[MEAM (force field)] CrNi5 (space group P4/mmm, No. 123), (101)-oriented surface, 9.5 Å thick: surface energy = 2.01 J/m²
[HISS] In5P2Sb3 (space group Immm), (010) surface, 11.5 Å film (remark: doubtful: it includes the strain energy of another functional's geometry): surface energy = 0.19 J/m²
[DFT (PBEsol)] PtPd3 (space group P-6m2), (11-20) surface, 6.8 Å film: surface energy = 2.03 J/m²
[r²SCAN+D4] Li2Ba2PSb (space group P-6m2, No. 187), (11-20)-oriented surface, 9.4 Å thick (remark: doubtful: it includes the strain energy of another functional's geometry): surface energy = 0.71 J/m²
[DFT (PBEsol)] CsLi2BiBr6 (space group R-3, No. 148), (11-20)-oriented surface, 6.9 Å thick: surface energy = 0.14 J/m²
[MACE-MPA-0 (machine-learned potential)] Nb2Ru3Al (space group P4/mmm, No. 123), (110)-oriented surface, 8.8 Å thick: surface energy = 1.97 J/m²
[hybrid DFT (HSE06)] Pu (space group Fddd), (010) surface, 4.1 Å film (remark: doubtful: it includes the strain energy of another functional's geometry): surface energy = 1.87 J/m²
[DFT (PBEsol)] BaSiSe3 (space group C2/m, No. 12), (001)-oriented surface, 10.7 Å thick: surface energy = 0.15 J/m²